Computed values

Pb4SSeTe2 (R3m) (+1% biaxial strain in the (0001) plane) was studied in mBJ, where its effective mass of electrons equals 0.18 m₀.
cubic PdS₂ was studied in PBE, where its density of states within about 0.4 eV of the Fermi energy equals 0.562 states/eV per atom.
FeCuSi₄ (R3̄m, #166) was studied in PET-OMat-S (machine-learned potential), where its elastic modulus C44 equals 52.40 GPa.
Within GW (G₀W₀@PBE), HfZr₃O₈ (P4̄m2, #115) (uniaxial [001] strain of -0.8%) is found to have a computed Eg (direct) of 5.666 eV.
Within EAM (force field), PdNi₂ (P3̄m1, #164) is found to have a mean atomic volume of 12 A^3/atom.
Measurements on unstrained IrMnSb (C1_b half-Heusler, F-43m) find a saturation moment per atom of 1.27 μB. Within WC, half-Heusler IrMnSb (F4̄3m, #216) (biaxial ε∥ = +2.25%, (111) plane) is found to have a magnetic moment of 1.0 Bohr magnetons per atom.
Within PBE, LiMoP2O8 (P21/c) is found to have a magnetic moment of 0.1 Bohr magnetons per atom.
B₃NP₂ (P3m1, #156) was studied in PBE, where its incompressibility equals 190 GPa.
Within PBE, In3Au5Se4 (C2/m) (remark: doubtful) is found to have a cell length c of 6.592 Å.
ZrW₂MoN₄ (P3m1, #156) (uniaxial [112̄0] strain of +2%) was studied in r2SCAN, where its density of states within about 0.2 eV of the Fermi energy equals 0.364 states/eV per atom, its E(ε) − E(0) equals 5.759 meV per atom and its uniaxial stress (tension positive) equals 8.628 GPa.
Within mBJ, GeSi2 (C2/c) (-3.6% biaxial strain in the (001) plane) is found to have an effective mass of electrons of 0.29 m₀.
Na₂H₂OSe (Pm, #6) was studied in LDA, where its density equals 2.724 g/cm³, its average nearest-neighbor distance equals 1.572 Å, its a-axis length equals 3.673 Å, its lattice constant b equals 4.022 Å, its cell length c equals 5.989 Å and its interaxial angle β in the conventional cell equals 100.0 deg.